Simulation summary

HSE06 on r2SCAN geometries gives magnesium-doped InAlP$_2$ (P-4m2) with [Mg_In] = 1.4×10²¹ cm⁻³ (12.5% of that sublattice) (periodically doped ordered alloy, neutral impurities, r2SCAN cell parameters from before doping, excluding SOC) (remark: this method missed its lab check) an optical (conductivity) effective mass of holes of 0.712 m₀ and a bare free-carrier plasmon energy of 1.62 eV.

r²SCAN gives AlAs (F-43m) with Zn on 1.56% of the Al sites (3.4×10²⁰ cm⁻³) (periodic array of neutral dopants, at the undoped r2SCAN lattice, no spin-orbit coupling) (remark: the same calculation in HSE06 missed its lab check) an optical (conductivity) effective mass of holes of 0.580 m₀ and a bare free-carrier plasmon energy of 0.901 eV.

TASK on r2SCAN geometries predicts that CdTe:Cu (F-43m, N_Cu = 9.0×10²⁰ cm⁻³, 6.25% of Cd sites) (regular array of uncharged dopant atoms, r2SCAN+rVV10-optimized cell of the undoped host, spin-orbit effects omitted) (remark: the same calculation in HSE06 missed its lab check; the mass is rough, as the band is strongly mixed) has an optical (conductivity) effective mass of holes of 0.711 m₀ and a bare free-carrier plasmon energy of 1.32 eV.